{"compound": "Ag2CoSiTe4", "space_group": "No. 121", "system": "(001)-plane biaxial strain: +2.4%", "method": "DFT (r2SCAN)", "largest spin moment on one atom [μB]": 2.335, "energy relative to the unstrained cell [meV/atom]": 5.068, "mean in-plane stress, positive in tension [GPa]": 1.182}
{"compound": "FeCuAl", "space_group": "No. 129", "system": "AFM ↑↑↓↓", "method": "SCAN+rVV10", "largest spin moment on one atom [μB]": 2.216}
{"compound": "TiZr2S5Se", "space_group": "No. 8", "system": "(001)-plane biaxial strain: -2.25%", "method": "LDA (VWN)", "remark": "doubtful: the gap is so narrow that the bands may be crossed or inverted", "computed band gap [eV]": 0.1}
{"compound": "CuAlC4N4", "space_group": "No. 215", "method": "hybrid DFT (HSE06)", "remark": "doubtful", "hole mass (harmonic mean over directions) [m_e]": 5.947}
{"compound": "HgCdSTe", "space_group": "R3m", "system": "+1% biaxial strain in the (0001) plane", "method": "DFT (PBEsol)", "remark": "without LO-TO splitting", "top optical phonon [cm⁻¹]": 256}
{"compound": "Hf5SSe9", "space_group": "No. 156", "method": "HSE06+D3(BJ)", "computed smallest direct gap [eV]": 2.047}
{"compound": "SrZnGe2O6", "space_group": "No. 148", "method": "hybrid DFT (HSE06)", "bulk modulus [GPa]": 117}
{"compound": "Co2Fe2Ni3", "space_group": "No. 8", "system": "lattice parameters set to Co2Pd2Ni3 values", "method": "HISS", "density of states within about 0.2 eV of the Fermi level [states/eV per atom]": 0.202, "spin polarisation near the Fermi level [%]": 5.80, "largest spin moment on one atom [μB]": 3.323}
{"compound": "Y2CoNi", "space_group": "No. 123", "method": "DFT (PBEsol)", "elastic constant C12 [GPa]": 51.67, "elastic constant C13 [GPa]": 66.73, "elastic constant C33 [GPa]": 162.2, "elastic constant C44 [GPa]": 37.36, "largest spin moment on one atom [μB]": 0.661, "Poisson's ratio (Hill average)": 0.311}
{"compound": "MgRuO4", "space_group": "No. 141", "method": "DFT-LDA", "largest spin moment on one atom [μB]": 0.769}
{"compound": "H8N2ClF", "space_group": "F-43m", "method": "BEEF-vdW", "remark": "doubtful", "hole mass (harmonic mean over directions) [m_e]": 2.659}
{"compound": "TaRhAu", "space_group": "No. 107", "system": "(001)-plane biaxial strain: -2.4%", "method": "DFT (PBEsol)", "density of states within about 0.2 eV of the Fermi level [states/eV per atom]": 0.609, "mean Fermi velocity [10⁵ m/s]": 3.681, "energy relative to the unstrained cell [meV/atom]": 23.15, "mean in-plane stress, positive in tension [GPa]": -9.579}
{"compound": "NiSe2", "space_group": "No. 166", "system": "lattice parameters set to NiS2 values", "method": "optB88-vdW", "computed band gap [eV]": 0.0}
{"compound": "Cu2CrSiSe4", "space_group": "No. 31", "system": "(100)-plane biaxial strain: +3.6%", "method": "DFT (r2SCAN)", "density of states within about 0.4 eV of the Fermi level [states/eV per atom]": 0.356, "spin polarisation near the Fermi level [%]": 93.67, "largest spin moment on one atom [μB]": 3.880, "energy relative to the unstrained cell [meV/atom]": 14.61, "mean in-plane stress, positive in tension [GPa]": 2.955}
{"compound": "Ba2Ti2SnO8", "space_group": "C2/m", "method": "vdW-DF3-opt1", "remark": "doubtful", "hole mass (harmonic mean over directions) [m_e]": 1.408}
{"compound": "PbRhO3", "space_group": "No. 194", "method": "DFT (r2SCAN)", "computed band gap [eV]": 0.0}
{"compound": "Mn2Ir3Ge", "space_group": "No. 194", "method": "hybrid DFT (HSE06)", "remark": "not the ground state", "energy of formation [eV per atom]": -0.3}
{"compound": "SnGe9Si2", "space_group": "No. 115", "method": "PET-OMAD-S (machine-learned potential)", "volume [Å³ per atom]": 23}
{"compound": "YMnRh2", "space_group": "Pmmm", "method": "DFT (PBEsol)", "net moment [μB per atom]": 0.0}
{"compound": "KNaLiCu3P2", "space_group": "No. 160", "method": "DFT (r2SCAN)", "energy of formation [eV per atom]": -0.4}
{"compound": "BaCo2Si", "space_group": "No. 194", "system": "(0001)-plane biaxial strain: -3.6%, cell clamped out of plane", "method": "DFT (PBEsol)", "remark": "doubtful", "magnetocrystalline anisotropy (positive for an easy axis) [meV/atom]": -0.024}
{"compound": "Sn2Cd2S3Te", "space_group": "No. 99", "system": "lattice parameters set to Pb2Cd2S3Te values", "method": "hybrid DFT (HSE06)", "density of states within about 0.2 eV of the Fermi level [states/eV per atom]": 0.033}
{"compound": "Sn5Ge3O8", "space_group": "No. 99", "system": "(001)-plane biaxial strain: -0.75%", "method": "r2SCAN+rVV10", "volume [Å³ per atom]": 16}
{"compound": "Pt6Al8Si", "space_group": "R-3", "method": "DFT (PBEsol)", "energy of formation [eV per atom]": -0.9}